First-principles data

We ran SCAN+rVV10 on Ba3Be3AsP2H3 (#146) and found that its BaBePH–BaBeAsH mixing energy (P3m1 endmembers as reference) is -0.072 meV atom⁻¹.